Calculated properties

When gaseous 4-NCC6H4NH2⁺ (doublet, cation of: 4-aminobenzonitrile) is calculated with ωB97X-D3(BJ), the vibrational zero-point energy is 3.188 eV.
We ran ωB97X-D3(BJ) on gaseous Si(NEt2)(OMe)2⁺ (singlet, cation of: (diethylamido)dimethoxosilicon) and found that its vibrational zero-point energy is 6.225 eV.
We ran ωB97X-D3(BJ) on gaseous Ti(NCO)4 (name: tetrakis(isocyanato)titanium) and found that its vibrational zero-point energy is 1.471 eV.
We ran ωB97X-D3(BJ) on gaseous ZrMe4 (name: tetramethylzirconium) and found that its vibrational zero-point energy is 3.694 eV.